{"compound": "Al(CH3)3 adsorbed on the mixed aluminum/rhodium-terminated (110) face of RhAl already covered with 5.9 chlorine atoms per square nanometer", "system": "supercell area of 1.01 nm²", "method": "rev-vdW-DF2", "remark": "the layer rearranges into a higher form than its reference, and a lower one may exist", "shortest Al–Rh bond length between adsorbate and surface [Å]": 2.59, "shortest adsorbate-surface Al-Al bond length [Å]": 2.68, "shortest C–Al bond length between adsorbate and surface [Å]": 2.34, "shortest C–Rh bond length between adsorbate and surface [Å]": 2.27, "maximum Al–C bond distance in the adsorbate [Å]": 2.19}